DFT results

formula & symmetry & system & theory & remark & result \\
\hline
monoclinic SnIrO$_4$(11$\bar{1}$) slab & P2$_1$/c & - & r2SCAN & - & vacuum work function 6.02 eV \\
rhombohedral MnZrO$_3$ & R3c & - & r2SCAN+U, Reuss's bound at 300 K & - & r2SCAN+U Reuss bulk modulus B$_R$ at 300 K 169.1 GPa \\
orthorhombic YRhSi & Pnma & - & r2SCAN & - & bulk modulus K 131 GPa \\
tetragonal Zr$_5$Ga$_3$(411) slab & I4/mcm & - & r2SCAN & - & vacuum work function 3.79 eV \\
tetragonal Ag$_3$GeTe$_4$ & I$\bar{4}$2m & - & r2SCAN+rVV10 & - & net magnetization 0.00 μB/atom \\
monoclinic LaIrO$_4$ & P2$_1$/c & - & r2SCAN & - & average volume per atom 13.8 Å3/atom \\
monoclinic PbMg$_{40}$Zn$_7$N$_{32}$ & Cm & no spin & r2SCANh & - & formation energy per atom -0.65 eV atom⁻¹ \\
triclinic AgCu$_7$Ga$_8$O$_{16}$(10$\bar{2}$) slab & P1 & - & r2SCAN & may be polar & surface energy γ 0.97 J/m2 \\
rhombohedral Li$_2$Mg$_2$Cu(01$\bar{1}$5) slab & R$\bar{3}$m & - & LDA & - & vacuum work function 3.89 eV \\
Ba4Mg(CN2)4F2 & P21/c & - & HSE06 & - & formation energy per atom -1.29 eV atom⁻¹ \\
Li4Cu3Ni3Te2O16 & Cm & - & r2SCAN & - & average volume per atom 9.9 Å3/atom \\
orthorhombic LaAgAl$_2$(131) slab & Cmcm & - & r2SCAN & - & surface energy γ 1.08 J/m2 \\
orthorhombic Rb$_2$VO$_3$ & Cmce & - & r2SCAN+U & - & bulk modulus K 36 GPa \\
chalcostibite CuSbS$_2$ & Pnma & - & the study of doping limits (r2SCAN+rVV10, against HSE06's band edges) & - & depth of the n-type pinning level below the bottom of the conduction band 0.628 eV; p-type pinning level E$_{pin}$ − E$_{VBM}$ -0.26 eV \\
orthorhombic SiTe(010) slab & Cmc2$_1$ & - & band alignment in G0W0 (on r2SCAN's bands) & - & ionization energy (G0W0) 5.31 eV; G0W0 electron affinity 4.13 eV; G0W0 driving force for photocatalytic hydrogen evolution at pH 7 -0.10 eV; G0W0 driving force for oxygen evolution at pH 7 0.06 eV; limiting overpotential available for splitting neutral water at the most stable facet from one-shot GW -0.10 eV \\
orthorhombic Rb$_2$Cu$_2$SnTe$_4$ & Ibam & neutral missing copper atom, Cu-rich & r2SCAN+rVV10 & - & formation energy E$_f$ 0.31 eV \\
orthorhombic Ag$_3$PSe$_4$ & Pmn2$_1$ & - & r2SCAN & - & formation energy per atom -0.16 eV atom⁻¹ \\
orthorhombic SrAg$_2$SiS$_4$(001) slab & I222 & - & r2SCAN & - & surface energy γ 0.41 J/m2 \\
monoclinic Sr$_2$(O$_2$)F$_2$ & C2/m & - & r2SCAN & - & shear modulus μ 34 GPa; elastic modulus 89 GPa \\
orthorhombic SrCu$_3$Ga$_2$(110) slab & Cmcm & - & the study of adsorption in BEEF-vdW (on RPBE's structures) & - & BEEF-vdW ensemble standard deviation of the OH adsorption energy 0.30 eV; Bayesian error estimate σ for the adsorption energy of chlorine (BEEF-vdW) 0.23 eV; BEEF-vdW error estimate for the adsorption energy of Cl relative to that of OH 0.11 eV \\
monoclinic Al$_2$Te$_4$O$_{11}$ & P2$_1$/c & - & HSE06 & - & formation energy per atom -1.60 eV atom⁻¹ \\
monoclinic KRe$_2$O$_4$F$_7$ & P2/c & - & G0W0 with the Bethe-Salpeter equation (from r2SCAN) & - & theoretical G0W0+BSE optical gap 3.33 eV; lowest direct exciton energy (G0W0+BSE) 3.33 eV; theoretical E$_b$ of the optical-gap exciton 3.21 eV \\
orthorhombic Mn$_5$Ga(010) slab & Cmmm & - & RPBE & relaxed again to a c axis 7% shorter than its try's & H adsorption energy (RPBE) -0.85 eV; DFT-RPBE CH$_3$ adsorption energy 0.07 eV; RPBE ΔΔE_ads (H − CH$_3$) -0.92 eV \\
Ca2GeS4 & Pnma & - & r2SCAN & - & net magnetization 0.00 μB/atom \\